* α-cristobalite SiO2(101) with 4.9 single Si-OH groups per nm², reaction O-SiMe3* + N2O → O-SiMe2(OMe)* + N2 (oxidant's insertion; following O-H* + SiMe3(NMe2) → O-SiMe3* + HNMe2; the grafted Si is bonded to one O of the surface), A = 1.63 nm² per surface cell: r2SCAN+rVV10 zero-point correction to the activation barrier (from the adsorbed state) -0.07 eV, zero-point correction to the transition-state energy (relative to the separated reactants) -0.04 eV, zero-point correction to the adsorption energy before reaction 0.03 eV, zero-point correction to the reaction energy (from the separated reactants to the separated products) 0.01 eV
* otherwise H-covered Si(001)-2×1 with unrebonded SB steps, reaction Si2H6(g) → SiH3* + SiH3* (dissociative adsorption) at two neighbouring atoms of a step's edge (bare Si and bare Si), 4.73 nm² cell: r2SCAN+rVV10 (remark: its electronic state is in doubt) zero-point correction to the activation barrier (from the adsorbed state) -0.05 eV, zero-point correction to the transition-state energy (relative to the separated reactants) -0.02 eV
* OH/H-terminated Si0.5Ge0.5(100) (OH on Si and H on Ge in each dimer, alternating sides of the row), etch step (*Ge)(*GeH)(*Si)Si(OH) + HF(g) + H2O(g) → (*GeH)(*Si)SiF(OH) + *GeH + H2O(g) (HF breaking the Si-Ge back bond, with H2O as the proton's relay), Si site with initial bond lengths Si–O 1.66 Å, Si–Si 2.36 Å, Si–Ge 2.39 and 2.47 Å, cleavage of the 2.39 Å bond, 1.22 nm² surface cell: r2SCAN+rVV10 (remark: one random arrangement of the alloy) zero-point correction to the activation barrier (from the adsorbed state) -0.20 eV, zero-point correction to the transition-state energy (relative to the separated reactants) 0.00 eV, zero-point correction to the co-adsorption energy of both molecules before reaction 0.21 eV, zero-point correction to the reaction energy (from the separated reactants to the separated products) 0.03 eV